Simulation summary

compound; symmetry; system; theory; result
Cr₂Ru; #227; pressure: 1.5 GPa; r2SCAN; DOS near EF (about ±0.2 eV) 0.745 states/eV per atom
Nb6CoRh; Pm-3; -; LDA; DOS near EF (about ±0.2 eV) 0.859 states/eV per atom
Pb₂TaO₄; #139; -; r2SCAN; DOS near EF (about ±0.2 eV) 0.391 states/eV per atom
Nb3Cu; Cmmm; -; AM05; "DOS near EF (about ±0.2 eV) 0.815 states/eV per atom; mean Fermi velocity ⟨vF⟩ 4.162 10⁵ m/s"
Ti₂CrAg; #123; -; AM05; "DOS near EF (about ±0.2 eV) 0.940 states/eV per atom; mean Fermi velocity ⟨vF⟩ 2.988 10⁵ m/s"
NbCo₂Ir; #225; same cell size and shape as NbCo₂Al; r2SCAN; "DOS near EF (about ±0.2 eV) 1.123 states/eV per atom; mean Fermi velocity ⟨vF⟩ 3.129 10⁵ m/s; spin polarization around the Fermi energy -11.59 %; maximum local spin moment 1.859 Bohr magnetons"
Ag₅Zn₃; #10; -; r²SCAN+rVV10; DOS near EF (about ±0.2 eV) 0.231 states/eV per atom
LiHfPd2; Fm-3m; on the lattice of MgHfPd2; r2SCAN; "DOS near EF (about ±0.2 eV) 0.579 states/eV per atom; mean Fermi velocity ⟨vF⟩ 6.165 10⁵ m/s; isotropic shear modulus μ (Hill approximation) 18.53 GPa; Young's modulus (Voigt–Reuss–Hill average) 52.21 GPa; second-order elastic constant C11 108.5 GPa; second-order elastic constant C12 88.68 GPa"
Mg₄RhPd₂Ag; #166; (112̄0) biaxial strain, ε = +3%; PBEsol; "DOS near EF (about ±0.2 eV) 0.416 states/eV per atom; E_strained − E_unstrained 13.76 meV/atom; average in-plane stress (σxx + σyy)/2 (tensile > 0) 4.376 GPa"
Nb₃Fe₂Au; #123; -; PBEsol; "DOS near EF (about ±0.2 eV) 0.977 states/eV per atom; spin polarization around the Fermi energy 8.20 %; isotropic shear modulus μ (Hill approximation) 67.40 GPa; Young's modulus (Voigt–Reuss–Hill average) 183.0 GPa; second-order elastic constant C11 319.5 GPa; second-order elastic constant C12 135.2 GPa"
Te₃As₄; #166; (0001) biaxial strain, ε = +1.2%; SCAN+rVV10; "DOS near EF (about ±0.2 eV) 0.110 states/eV per atom; E_strained − E_unstrained 2.452 meV/atom; average in-plane stress (σxx + σyy)/2 (tensile > 0) 1.317 GPa"
BaAgPb₆; #123; -; optB88-vdW; DOS near EF (about ±0.2 eV) 0.401 states/eV per atom